Simulation summary

crystal; space group; case; method; remark; result
Si(100)-(2×1):NH2,H (1 NH2 + 1 H per dimer, all NH2 on one side of the row); -; reaction N-H* + SiH2(NEt2)2 → N-SiH2(NEt2)* + HNEt2 (first ligand exchange), computational cell spanning 1.18 nm^2; r²SCAN+rVV10; crowded by its periodic images; "transition-state shift in the cell's outward dipole with respect to the surface before the reaction step 0.41 e Å; Hirshfeld charge Q_Hirsh (reacting H, TS) 0.07 e; Hirshfeld charge Q_Hirsh (reacting Si, TS) 0.35 e"
amorphous In-Ga-Zn-O (In:Ga:Zn = 1:1:2); -; "O atom (bonded to 1 Ga and 2 Zn; 3.17 Å from the defect) at an O vacancy (charge +2; the missing O was bonded to 2 In, 1 Ga and 1 Zn; nearest metals In at 2.3 Å, Zn at 2.5 Å, Ga at 2.8 Å, In at 2.8 Å and Ga at 3.0 Å)"; DFT (r2SCAN); "such values missed their lab check; a learned potential made the glass; the sign means little, as η is near 1"; "¹⁷O quadrupolar coupling constant C_Q -4.89 MHz; quadrupole asymmetry parameter η 0.93"
amorphous In-Ga-Zn-O (In:Ga:Zn = 1:3:6); -; "O atom (neighbours Ga at 1.87 Å (which has 4 O), Zn at 1.99 Å (4 O), Zn at 2.02 Å (4 O), Zn at 2.26 Å (3 O); 3.45 Å from the defect) at an O vacancy (charge 0; the missing O was bonded to 4 Zn; nearest metals Zn at 1.6 Å, Zn at 1.8 Å, Zn at 1.8 Å, Zn at 2.9 Å and Zn at 3.1 Å)"; LAK with a full core hole on r²SCAN geometries; "such values missed their lab check; a learned potential made the glass"; "defect-induced shift of the same atom's O K-edge onset -0.32 eV; centre-of-gravity shift of the O K-edge absorption spectrum with respect to the same atom in the defect-free cell -0.10 eV"
Zr2Al2O7 in the amorphous state; -; one Ar atom, at rest in the deepest energy well of a single cell, centered 1.25 Å from the closest atom of the undisturbed matrix, with a closest contact of 2.37 Å between Ar and Al; r²SCAN+rVV10; "a learned potential made the glass; bonds of the glass change"; "net Bader charge of the argon atom -0.09 e; maximum displacement d_max of any glass atom 1.47 Å; host strain energy 1.00 eV; strain energy remaining after removal of the gas 0.66 eV"
adsorbate-free GaAs(110); -; "reaction PH2C(CH3)3(g) → PHC(CH3)3* + H* (dissociative adsorption; PHC(CH3)3 goes to the Ga atom and H to the As atom) at two bonded surface atoms (bare Ga and bare As), 1.35 nm² simulation cell"; r²SCAN+rVV10; -; "transition-state interatomic distance of the P–Ga bond made in the reaction 2.36 Å; transition-state interatomic distance of the H–As bond made in the reaction 1.70 Å; transition-state interatomic distance of the P–H bond broken in the reaction 1.90 Å; lower bound on the size of the imaginary frequency along the reaction coordinate at the TS 726 cm^-1"
decomposition of adsorbed CH3OH to adsorbed CH3 and adsorbed OH on Ir(111) with 7.8 preadsorbed Cl atoms per nm²; -; periodic surface cell of 1.03 square nanometres; harmonic transition-state theory on RPBE//rev-vdW-DF2; "the layer rearranges into a higher form than its reference, and a lower one may exist; the search may have missed a lower arrangement of the layer; a lower path, on which other bonds change too, may exist"; log10 of the reverse reaction rate per site in s⁻¹ at unit coverages and 300 °C -4.8
amorphous In-Ga-Zn-O (In:Ga:Zn = 2:1:3); -; "In atom (bonded to 6 O; 3.91 Å from the defect) at an O vacancy holding one H (charge +1; as H on metal; the missing O was bonded to 2 In, 1 Ga and 1 Zn; nearest metals Ga at 1.7 Å, In at 2.2 Å, In at 2.5 Å, Zn at 2.5 Å and Ga at 3.2 Å)"; DFT (r2SCAN); "not checked against measurements; a learned potential made the glass; without the cell's charged background, about 0.2 eV higher per unit of positive charge; with the core hole its sign may differ"; "In 1s BE shift (initial state only) vs. mean In BE of the defect-free film 0.18 eV; ΔE_B(In 1s, initial state) with respect to the same site in the defect-free cell 0.02 eV"
Ge(111), with one H on each top Ge atom; -; etch step (*Ge)SiBr3 + HCl(g) → *GeH + SiBr3Cl(g) (HCl breaking the last Si-Ge back bond), 1.25 nm² cell; r²SCAN+rVV10; -; "zero-point energy term ΔZPE in the reaction barrier from the adsorbed state -0.06 eV; ZPE(TS) − ZPE(separated reactants) -0.04 eV; vibrational zero-point correction to ΔE_ads of the unreacted molecule 0.02 eV; zero-point contribution to ΔE_rxn from separated reactants to separated products 0.04 eV"
SiO2 on Si0.75Ge0.25(110) pseudomorphic to Si; -; "O vacancy (charge 0; 0.6 Å into the amorphous SiO2 from the interface; nearest its centre are Si at 1.2 Å, Si at 1.3 Å and O at 2.3 Å) in a stack"; PBEsol on HSE06 geometries; "atoms' shifts narrowly missed their lab check; one small model of the interface"; "initial-state Si 2p BE shift due to the defect for the atom with the higher of 2 distinct values 3.1 Å from its center 0.27 eV; initial-state Si 2p XPS shift produced by the defect at a single atomic site 3.2 Å from its center 0.11 eV; defect-induced ΔE_B(Si 2p) (initial state, one atom 3.3 Å from the defect center, lower of 2 distinct values there) 0.02 eV; initial-state Si 2p BE shift due to the defect for the atom with the higher of 2 distinct values 3.3 Å from its center 0.16 eV; defect-induced ΔE_B(O 1s) (initial state, one atom 3.4 Å from the defect center, lower of 2 distinct values there) -0.04 eV; initial-state O 1s BE shift due to the defect for the atom with the higher of 2 distinct values 3.4 Å from its center 0.05 eV"
amorphous ternary oxide containing indium and gallium in a mole ratio of 3 to 1; -; "O atom (bonded to 3 In; 3.77 Å from the defect) at an O vacancy holding one H (charge +1; as H on metal; the missing O was bonded to 3 In and 1 Ga; nearest metals In at 2.1 Å, In at 2.1 Å, Ga at 2.4 Å, In at 2.6 Å and In at 3.6 Å)"; DFT (r2SCAN); "such values missed their lab check; a learned potential made the glass"; "¹⁷O quadrupolar coupling constant C_Q 4.55 MHz; quadrupole asymmetry parameter η 0.59"
polar Pca2₁ HfO2 with cation-site fractions of 6.25% Y and 6.25% Ta; -; (001) thin film, in-plane biaxial strain +2%, one Hf28Y2Ta2O64 quasirandom supercell, homogeneous ferroelectric switching along the polar/spacer layer-exchange path; r²SCAN+rVV10; -; "V‡ per cation site 34.52 Å3; calculated band gap (at the transition state) 4.34 eV"
aqueous cleavage of the Si-O bond of Si(OH)3-OGe(OH)3 (a cluster model of SiGe's oxide) by HF with HCl; -; 1 M pre-complexed etchant, +3 explicit H2O, associative route; B3LYP-D4/C-PCM; this method missed its lab check; free-energy increase ΔG at 25 °C between the two states identified by ωB97M-V as setting the barrier 50.5 kJ mol⁻¹
SiH2Cl2* → SiH2Cl* + Cl* on a CoSi(100) slab (Co/Si-terminated) with a preadsorbed EtCp coverage of 1.9 nm⁻²; -; periodic surface cell of 1.56 square nanometres; rev-vdW-DF2; "this method missed its lab check on clean surfaces' barriers; it may split as it lands; the barrier may be too high, as the path starts above the reactants' lowest state"; transition-state energy relative to the adsorbed reactant 0.68 eV
titanium disilicide; Cmcm, No. 63; vacancy-mediated migration of Ag, Ti-site substitution plus Ti vacancy, a < c < b cell convention; DFT (r2SCAN); "not checked against measurements; an upper bound; activation energies built on it missed their lab check"; "activation energy for migration in the [001] direction 4.46 eV; upper limit of the migration energy within the (010) plane 5.33 eV; highest saddle-point energy for solute jumps, relative to the most stable solute–vacancy pair 3.27 eV"
amorphous In-Zn oxide (In:Zn = 5:1); -; "O atom (bonded to 2 In and 2 Zn; 3.35 Å from the defect) at an O vacancy (charge +2; the missing O was bonded to 2 In and 2 Zn; nearest metals Zn at 2.3 Å, In at 2.4 Å, In at 2.4 Å, Zn at 2.7 Å and In at 3.8 Å)"; HSE06 on r²SCAN geometries; "such values missed their lab check; a learned potential made the glass"; ¹⁷O quadrupolar coupling constant C_Q -2.32 MHz
SiClI(ads) → SiCl(ads) + I(ads) on HfSi(210) (Si termination, b < c < a setting); -; -; r²SCAN+rVV10//rev-vdW-DF2; the same calculation in rev-vdW-DF2 missed its lab check; transition-state energy relative to the adsorbed reactant 0.17 eV
monoclinic (P21/c) HfO2 with Al on 3.12% of the cation sites, Sc on 3.12% of the cation sites and compensating vacancies on 1.56% of the O sites; -; stress-free, one quasi-random Hf30AlScO63 cell; DFT (LDA); -; "mean static dielectric constant at fixed strain 17.5; smallest principal value of ε_r^S (static) 14.7; intermediate principal component of the static permittivity tensor (clamped) 18.4; largest eigenvalue of the static dielectric tensor at fixed strain 19.5"
amorphous ternary oxide containing indium and zinc in a mole ratio of 1 to 1; -; O atom (bonded to 2 In and 3 Zn at 1.91 to 2.43 Å), non-defective cell, melt-quench realization 5; DFT (r2SCAN); "such values missed their lab check; a learned potential made the glass; the sign means little, as η is near 1"; "¹⁷O quadrupolar coupling constant C_Q 1.62 MHz; quadrupole asymmetry parameter η 0.98"
transition state 1 in the aqueous-phase Hf–O scission of the HfO2 model cluster Hf(OH)3-OHf(OH)3 by HF; -; "1 further explicit water, etchant at 1 mol/L, a path on which the metal first binds the new group; at this point: Hf-F forms and H transfer"; B3LYP-D4/C-PCM; -; "r(Hf–O_leaving) 1.971 Å; abs(ν_imag) 58 cm^-1; forming Hf–F bond distance 3.139 Å; angle between the forming bond and the leaving-group bond 80 deg"
silicon carbide; F-43m, No. 216; substitutional Ni on the Si site at the C core of the Lomer edge dislocation, Burgers vector 1/2⟨110⟩, line along ⟨110⟩, glide plane (001), core structure: 5/7 ring, one defect per 12.3 Å of line; DFT (r2SCAN); the crystal between the cell's cores is strongly sheared; "nearest-neighbour distance of Ni in the bulk, charge state -1 1.98 Å; net charge on the nickel atom from Löwdin population analysis, for the bulk defect with total charge -1 1.12 e; Hirshfeld μ(Ni), bulk site, charge state -1 1.56 Bohr magnetons"
the aqueous equilibrium [Co(H2O)6]²⁺ + C6H15NO3 ⇌ [Co(C6H15NO3)(H2O)2]²⁺ + 4 H2O; -; ligand, in any protonation state: triethanolamine; ωB97M-V/SMD//B3LYP-D4 with no outer waters; "this method missed its lab check; the method's mean absolute error on like measurements is 9.3 log units"; "log10 of the stability constant at 25 °C 10.0; standard Gibbs energy of reaction (Δ_rG°) at 25 °C -57.3 kJ mol⁻¹"
ScAl; Pm-3m; V migration by the vacancy mechanism, on Al's site, paired with a vacancy of Al; PBEsol on r²SCAN geometries; "not checked against measurements; the whole cell distorts, so it may depend on the cell's size; an upper bound; activation energies built on it missed their lab check"; "E_m (3D) 2.72 eV; highest saddle-point energy for solute jumps, relative to the most stable solute–vacancy pair 1.96 eV"
N at the O site near the SiO2-on-Al0.25Ga0.75N polar-face interfaces; -; 1.1 Å inside a-SiO2, from interface 1, the metal face (0001) of Al0.25Ga0.75N against SiO2, site with 1 Al + 1 Si neighbours; hybrid DFT (HSE06); "one site in one model; this method missed its lab check"; "(+2/+1) charge transition level above the VBM of Al0.25Ga0.75N 0.63 eV; depth of the (+2/+1) level below the Al0.25Ga0.75N conduction band minimum 3.09 eV; (+2/+1) charge transition level above the a-SiO2 VBM 1.62 eV; E_c − E(+2/+1), amorphous SiO2 5.85 eV; (+1/0) charge transition level above the VBM of Al0.25Ga0.75N 1.67 eV; depth of the (+1/0) level below the Al0.25Ga0.75N conduction band minimum 2.05 eV"
rutile tin dioxide; -; point defect Mg_Sn, charge state -1, 1 unpaired electron, free-carrier scattering neglected, directionally averaged; PBEsol (partly with r²SCAN force constants) + T-matrix and Boltzmann transport; "the same calculation in r2SCAN missed its lab check on dopants that give free carriers; the defect's scattering is probably a little low; leaves out scattering by the defect's spin or reorientation; the change in the bonds probably reaches beyond the atoms calculated; sensitive to a small gap between the defect's levels"; "300 K lattice thermal conductivity at a defect density of 1E17 cm-3 38.3 W m⁻¹ K⁻¹; lattice thermal conductivity (LTC) with 1 × 10^18 defects/cm^3 at T = 300 K 38.2 W m⁻¹ K⁻¹; lattice heat conductivity for 1 × 10¹⁹ defects per cubic centimeter at 300 K 36.4 W m⁻¹ K⁻¹; phonon thermal conductivity at 300 K and a defect density of 1 × 10²⁰ cm⁻³ 26.8 W m⁻¹ K⁻¹; κ_ph (T = 300 K, n_def = 1 × 10²¹ cm⁻³) 11.8 W m⁻¹ K⁻¹"
gaseous MoCpH(CO); -; name: carbonyl(cyclopentadienyl)hydridomolybdenum; G0W0@ωB97X-D3(BJ)//ωB97X-D3(BJ); not checked against measurements; "binding energy of occupied level 13, counted from the highest, with levels of like energy grouped 27.2 eV; binding energy of occupied level 14, counted from the highest, with levels of like energy grouped 32.6 eV"
wurtzite aluminum nitride; P63mc, No. 186; point defect Ir_Al, charge -1, spin 3/2, about C3v symmetry, nucleus: Al with 4 N at 1.88 to 1.90 Å, 5.3 Å from the atom with the most spin, mean of 6 alike; DD-PBE0 on HSE06 geometries; the isotropic part lacks core polarization; "isotropic component of the aluminum-27 hyperfine interaction 1.10 MHz; ²⁷Al anisotropic hyperfine constant b (A∥ = a + 2b) 0.16 MHz"
cubic indium oxide; -; point defect B_In, C2 In site, +3 charge, spin-polarized with 1 unpaired electron(s), off-site B; hybrid DFT (HSE06); -; "interatomic distance between B and the closest of the oxygen atoms neighboring it or its unrelaxed position 1.43 Å; B–O stretching force constant for the nearest O among the neighbors of B and of its initial site 15.1 eV/Å²; boron–oxygen separation (2nd closest O atom neighbouring B or its initial position) 1.49 Å; B–O bond-stretching force constant k (2nd closest O among the neighbours of B and of its original site) 9.1 eV/Å²; d(B–O) for the 3rd closest O neighboring B or its starting site 1.51 Å; stretching constant k(B–O) for the 3rd nearest O among atoms neighboring B or its starting site 6.6 eV/Å²"
Al(CH3)3* → Al(CH3)2* + CH3* on (CH3)3CN/Mo(110) ((CH3)3CN precoverage = 2.9 nm⁻²); -; periodic surface cell of 1.75 square nanometres; r²SCAN+rVV10//rev-vdW-DF2; "the same calculation in rev-vdW-DF2 missed its lab check on clean surfaces' barriers; any barrier to entering the layer is left out"; E_TS − E(gas-phase reactant) -0.85 eV
HCOOH* on dmbd-precovered Ru(10-15) (1.2 dmbd/nm²); -; 1.69 nm² cell, dmbd: 2,3-dimethylbutadiene; rev-vdW-DF2; an adsorbed state may be short-lived; "sum of net atomic Bader charges over the adsorbate -0.50 e; change in work function due to adsorption -0.04 eV; highest harmonic wavenumber of the adsorbate 3537 cm^-1"
cleavage of CHNH* into HCN* + H* on a D0₂₃ ZrAl3(110) slab terminated by Al; -; -; r²SCAN+rVV10//rev-vdW-DF2; not checked against measurements; reaction energy for separately adsorbed reactants and products 0.21 eV
gaseous In(iPr-guan)2Cl; -; from the crystal structure (P21/c, Z = 4, primitive cell), Al-analogue packing assumed (hypothetical); rev-vdW-DF2; -; "dipole moment 5.50 D; mean In–Cl bond distance 2.410 Å; mean In–N bond distance 2.240 Å"
interfacial diffusion of Ag at the Cu(111)/Ru(0001) coincidence interface; -; CSL-type match of 13:12 surface cells, in-plane rotation 16.1°, Ru strain -2.7% and -2.7%; DFT (PBEsol); "the same calculation in r2SCAN missed its lab check; an idealized interface"; ΔE_seg (reference: most stable solute site in bulk Cu, negative = segregation favored) -0.04 eV